| Crystal | Symmetry | Theory | Result |
|---|---|---|---|
| CaSn | I4/mmm, #139 | DFT (r2SCAN) | bare conduction-electron plasma energy E_p 4.64 eV; lowest principal unscreened plasma frequency 2.80 eV; position of the lowest plasmon resonance 12.31 eV; LSPR quality factor −ε′/ε″ (λ = 633 nm) 0.13; fraction of incident sunlight absorbed by an opaque specimen 45 %; visible light transmission (VLT) through a 10 nm film 32 % |
| C10H18Cl4CoN2O2 | P-1 | r²SCAN+rVV10 | magnetic moment on the cobalt atom 2.48 μB |